Computed values

Within derived from G0W0@r2SCAN (with r2SCAN's spin-orbit coupling added), SbSCl (Pna2_1, orthorhombic) is found to have a calculated abs(E_g(G0W0+SOC) − 1.7 eV) of 0.93 eV.
Tl2SBr6 (Fm-3m) was studied in derived from G0W0@r2SCAN (with r2SCAN's spin-orbit coupling added), where its calculated abs(E_g(G0W0+SOC) − 1.7 eV) equals 0.58 eV.
Within derived from G0W0@r2SCAN (with r2SCAN's spin-orbit coupling added), CdBaSbH (P3m1, trigonal) is found to have a calculated abs(E_g(G0W0+SOC) − 1.7 eV) of 0.13 eV.
Within derived from G0W0@r2SCAN (with r2SCAN's spin-orbit coupling added), SbSeBr (P3m1, trigonal) is found to have a calculated abs(E_g(G0W0+SOC) − 1.7 eV) of 0.36 eV.
Within derived from G0W0@r2SCAN (with r2SCAN's spin-orbit coupling added), SrGaGeH (P3m1) is found to have a calculated abs(E_g(G0W0+SOC) − 1.7 eV) of 0.46 eV.
BiSeBr (Pmn21) was studied in derived from G0W0@r2SCAN (with r2SCAN's spin-orbit coupling added), where its calculated abs(E_g(G0W0+SOC) − 1.7 eV) equals 0.09 eV.
Within derived from G0W0@r2SCAN (with r2SCAN's spin-orbit coupling added), BiGaCs2H2 (Imm2, orthorhombic) is found to have a calculated abs(E_g(G0W0+SOC) − 1.7 eV) of 0.30 eV.
BiSBr (P3m1, trigonal) was studied in derived from G0W0@r2SCAN (with r2SCAN's spin-orbit coupling added), where its calculated abs(E_g(G0W0+SOC) − 1.7 eV) equals 0.02 eV.
BaZnSbH (P3m1) was studied in derived from G0W0@r2SCAN (with r2SCAN's spin-orbit coupling added), where its calculated abs(E_g(G0W0+SOC) − 1.7 eV) equals 0.03 eV.
BiInCs2H2 (Imm2, orthorhombic) was studied in derived from G0W0@r2SCAN (with r2SCAN's spin-orbit coupling added), where its calculated abs(E_g(G0W0+SOC) − 1.7 eV) equals 0.21 eV.